Simulation summary

Within r²SCAN+rVV10, trisilylamine adsorbed on bare In0.5Ga0.5As(110) (coverage 0.69 per nm², intact) (remark: the alloy is an ordered stand-in) is found to have a shortest H-Ga bond length between adsorbate and surface of 2.08 Å, a largest Si-H bond length change, adsorbed minus free molecule of 0.032 Å and a largest Si-N bond length change, adsorbed minus free molecule of 0.020 Å.